Compound  Symmetry  System  Theory  Calculated band gap [eV]
hexagonal CoAg  P-6m2, #187  (11-20) slab, 6.7 Å film  DFT-PBEsol  0.00